{"formula": "La3YO6", "sg": "R-3", "case": "(11-23) surface", "xc": "DFT (r2SCAN)", "specific surface energy [J/m^2]": 1.03}
{"formula": "Ta₂AlC MAX phase", "xc": "Ziman's formula (on r2SCAN's electron-phonon coupling, with PBEsol's spin-orbit correction)", "(1/ρ)(dρ/dT) of the phonon-limited resistivity at 300 K in r2SCAN with any SOC correction [% per K]": 0.410}
{"formula": "Bi₆ZrO₁₂", "sg": "R3̄, No. 148", "xc": "hybrid DFT (HSE06)", "magnetic moment per atom [μ_B/atom]": 0.11}
{"formula": "Li11ZrAs5", "sg": "Cm", "xc": "DFT (r2SCAN)", "calculated E_gap [eV]": 1.02}
{"formula": "Mo₃B₂", "sg": "P4/mbm, No. 127", "xc": "DFT (r2SCAN)", "volume [Å³/atom]": 11.4}
{"formula": "TlYSe2", "sg": "R-3m", "xc": "r2SCAN+rVV10", "shear modulus G [GPa]": 27, "Young's modulus E [GPa]": 67}
{"formula": "Hf₂C", "sg": "Fd3̄m, No. 227", "xc": "DFT (r2SCAN)", "bulk modulus [GPa]": 153}
{"formula": "D03 Fe₃Ga", "xc": "DFT (r2SCAN)", "magnetic moment per atom [μ_B/atom]": 1.92}